Calculated properties

With r2SCAN, we obtain for an In atom (with a share of the trapped electrons; neighbours O at 2.11, 2.15, 2.16, 2.25 and 2.35 Å; nearest metal In at 2.72 Å; 3.14 Å from the defect) at interstitial H (charge -1; as a hydroxyl; nearest metals In at 2.6 Å, In at 2.6 Å, In at 2.6 Å, In at 2.8 Å and In at 3.1 Å) in amorphous In-Ga-O with In:Ga = 3:1 (remark: not checked against measurements; a learned potential made the glass; it may ionize in a larger cell; metals trap two of the electrons, and in HSE06 such forms are almost never as stable as charge +1; includes a lasting rearrangement of the glass; without the cell's charged background, about 0.2 eV higher per unit of positive charge; with the core hole its sign may differ) an initial-state chemical shift of the In 1s binding energy from its mean in the defect-free film of -0.37 eV and a ΔEB(In 1s, initial state) with respect to the same site in the defect-free cell of -0.57 eV. With PBE0-D3(BJ)/SMD//B3LYP-D4, we obtain for the aqueous cleavage of the Si-O bond of SiF3-OSi(CH3)3 (a cluster model of a silylated oxide or low-k film) by HF with H3O⁺ (3 further explicit waters, etchant at 1 mol/L, its parts already together, associative path) (remark: this method missed its lab check; the change with temperature is unreliable) a log10 of the Eyring rate constant per bond (s⁻¹) at 80 °C and 1 M preassociated etchant of 2.3. With LAK on r2SCAN geometries, we obtain for an O atom (bonded to 1 Ga and 2 Zn at 1.81 to 1.92 Å) (the lower in coupling of 2 such) in low-density amorphous structure of InGaZnO4 at 4.75 grams per cubic centimetre (defect-free, quenched sample 4) (remark: such values missed their lab check; a learned potential made the glass) an electric quadrupole coupling constant C_Q of the O-17 nucleus of 3.59 MHz. Calculations on thermal atomic layer deposition of Mo on Mo(110) from MoO2Cl2 and HCHO, with MoO2Cl2 dosed first (doses: 10 Pa for 2 s then 100 Pa for 10 s, with 5 s purges) with a mean-field microkinetic model on optB88-vdW//rev-vdW-DF2 (worse than guessing on published processes) (remark: this model missed its lab check; saturation is unsure, as dense layers rebuild the surface; no growth of Mo, with solid C favoured; that may be false, as this functional puts deposition too far uphill) yield a net Mo growth per cycle at 100 °C of 0.00 atoms/nm². With PBEsol, we obtain for beta-SiZr (Cmcm) (remark: not checked against measurements) a Sharvin conductance per unit area through the (111) plane of 0.318 ×10¹⁵ S/m² and a mean ballistic G/A, averaged over all planes of 0.330 ×10¹⁵ S/m². With rev-vdW-DF2//PBE0-D3(BJ), we obtain for the gas-phase reaction Al(CH3CH(CH3)O)I2 → AlI2 + CH3CH(CH3)O (remark: not checked against measurements) an enthalpy change for the reaction at 298 K of 430.2 kJ mol⁻¹. Calculations on the Σ5 (110)/(7-10)[001] asymmetric tilt grain boundary in rock-salt TiN with r2SCAN + Landauer transport (remark: this method missed its lab check on pure metals' clean boundaries; may not be converged) yield an area-normalized resistance of 1.91 fΩ m², a mean electron reflection probability for incidence from the (110) grain of 71.1 %, a mean electron reflection probability for incidence from the (7-10) grain of 68.1 % and a Landauer conductance per unit area of 0.3645 ×10¹⁵ S/m². With r2SCAN+rVV10, we obtain for rearranged OH-terminated amorphous SiO2 with 2.8 OH/nm² replaced by Cl (1.45 nm² cell) (remark: a rebuilt layer, which a real surface needn't reach; from a provisional projection; one patch of a glass that a learned potential made) an ICOHP_avg,before of retained Si–O back bonds for surface Si that ends up bonded to 1 added Cl of -8.85 eV and an average Si-O back-bond ICOHP after surface modification (unbroken bonds, surface Si with 1 added Cl) of -8.71 eV. With r2SCAN, we obtain for defect complex V_O + 2 H near the heterointerface of an amorphous Al2O3 film on amorphous InGa3Zn2O8 (0.7 Å into the amorphous Al2O3 from interface 1) (remark: one site in one model; a lower structure may be missing; the passivant doesn't stay bonded at the defect; includes a wider rearrangement of the stack; an unsure charge correction; not checked against measurements) a passivation energy with respect to molecular H2 for EF at midgap of amorphous InGa3Zn2O8 (exothermic < 0) of -2.72 eV. Calculations on the etch reaction NiCl2(s) + Htfac(g) → NiCl(tfac)(g) + HCl(g) (tfac = trifluoroacetylacetonate) of NiCl2 bulk (R-3m) with r2SCAN+rVV10 yield an energy change of the overall reaction per etched atom of 2.35 eV. With HSE06-D3(BJ)//r2SCAN+rVV10, we obtain for the reaction N-H* + Ru(PhEt)(Et-chd) → N-Ru(Et-chd)(PhEt·H)* (Ru(PhEt)(Et-chd) = (1-ethyl-1,4-cyclohexadiene)(ethylbenzene)ruthenium) at a full inhibitor layer of butanal (bound by butanal → C4H8O*; 0.9 per nm²) on amorphous Si3N4 film surface with NH2 and NH site densities of 4.3 and 4.3 nm⁻², respectively (1.16 nm² cell) (remark: not checked against measurements; an unconfirmed saddle; its edge-sharing tetrahedra may be unusually reactive; one patch of a glass that a learned potential made; the slab has a lower form) a transition-state energy referenced to the reactants at infinite separation of 1.15 eV, an energy barrier with respect to the adsorbed state of 2.32 eV and a change in transition-state energy due to the inhibitor (inhibited − uninhibited, most favorable site on each) of 0.17 eV. With r2SCAN+rVV10//rev-vdW-DF2, we obtain for Al(C2H5)2* → Al(C2H5)* + C2H5* on Al/Ni-terminated NiAl(110) (remark: the same calculation in rev-vdW-DF2 missed its lab check; the saddle has no imaginary mode on a rigid slab) an activation barrier relative to the adsorbed reactant of 0.35 eV.